First-principles data

We ran r2SCAN+rVV10 on the reaction RuO4 → RuO4* (between the inhibitors) at a full inhibitor layer of 1-hexyne (bound by BuCCH → C6H9* + ½ H2; 5.6 per nm²) on bare TiN(100) (1.78 nm² cell) (remark: not checked against measurements; the inhibitors move aside, over an unknown barrier; the top may be a constrained point on the way into the layer) and found that its ETS relative to the separated reactants is -0.69 eV.

We ran transition-state theory on r2SCAN+rVV10 on the reaction [C2F3O2]* + HfCl4 → Cl* + [C2F3O2]HfCl3* at a full inhibitor layer of CF3COOH (bound by CF3COOH → C2O2F3* + ½ H2; 6.3 per nm²) on clean (0001) facet of Ru (10 Pa gas pressure, 1.57 nm² cell) (remark: not checked against measurements; from a constrained structure, not a true saddle; the top may be a constrained point on the way into the layer; with estimated vibrations) and found that its log10 of the site-normalised net rate (s⁻¹) at 150 °C, parallel reactions not considered is -19.6, its log10 of the site-normalised net rate (s⁻¹) at 250 °C, parallel reactions not considered is -15.9 and its log10 of the site-normalised net rate (s⁻¹) at 350 °C, parallel reactions not considered is -13.4.

When the reaction [C3H5O]* + Hf(NMe2)4 → NMe2* + [C3H5O]Hf(NMe2)3 (Hf(NMe2)4 = tetrakis(dimethylamido)hafnium) at a full inhibitor layer of acetone (bound by acetone → C3H5O* + ½ H2; 4.7 per nm²) on clean (110) facet of W (10 Pa gas pressure, 1.48 nm² cell) is calculated with transition-state theory on optB88-vdW//r2SCAN+rVV10 (remark: not checked against measurements; with estimated vibrations), the log10 of the site-normalised net rate (s⁻¹) at 150 °C, parallel reactions not considered is -18.2, the log10 of the site-normalised net rate (s⁻¹) at 250 °C, parallel reactions not considered is -16.0 and the log10 of the site-normalised net rate (s⁻¹) at 350 °C, parallel reactions not considered is -14.5.

We ran transition-state theory on r2SCAN+rVV10 on the reaction O-H* + Ru(tmm)(CO)3 → O-Ru(CO)3(tmm·H)* (Ru(tmm)(CO)3 = tricarbonyl(trimethylenemethane)ruthenium) at a full inhibitor layer of 1,3-diisopropylimidazol-2-ylidene (bound by IiPr + H* → C9H17N2*; 0.7 per nm²) on methylated amorphous SiO2 (a model of SiOCH), with 2.8 Si-CH3 and 1.4 OH per nm² (1.45 nm² cell, gas at 10 Pa) (remark: not checked against measurements; one patch of a glass that a learned potential made; the product can fall back, so it assumes a further step that takes 1 s; the slab may have a lower form; with estimated vibrations) and found that its log10 of the site-normalised net rate (s⁻¹) at 150 °C, parallel reactions not considered is -27.6, its log10 of the site-normalised net rate (s⁻¹) at 250 °C, parallel reactions not considered is -24.9 and its log10 of the site-normalised net rate (s⁻¹) at 350 °C, parallel reactions not considered is -23.2.

We ran transition-state theory on HSE06-D3(BJ)//r2SCAN+rVV10 on the reaction [C6H6N]* + HfCpCl3 → Cl* + [C6H6N]Hf(C5H5)Cl2 (HfCpCl3 = trichloro(cyclopentadienyl)hafnium) at a full inhibitor layer of aniline (bound by aniline + OH* → C6H6N* + H2O; 4.2 per nm²), less one molecule per cell, on amorphous HfO2 surface with an OH density of 6.7 nm⁻² (10 Pa gas pressure, 1.19 nm² cell) (remark: not checked against measurements; from a constrained structure, not a true saddle; one patch of a glass that a learned potential made; with estimated vibrations) and found that its Arrhenius activation energy of the surface reaction starting from the adsorbed state at 250 °C is 0.89 eV, its log10 of the surface reaction rate constant relative to the adsorbed state, k in s⁻¹, T = 250 °C is 3.4 and its log10 of the reaction probability per surface collision at 250 °C is -6.6.

We ran rev-vdW-DF2//r2SCAN+rVV10 on tetrakis(dimethylamido)hafnium adsorbed on a full inhibitor layer of isopropanol (bound by iPrOH → C3H7O* + ½ H2; 3.4 per nm²), less one molecule per cell, on clean (111) facet of Cu (1.48 nm² periodic slab model) (remark: not checked against measurements) and found that its molecular E_ads, negative for exothermic adsorption is -0.77 eV.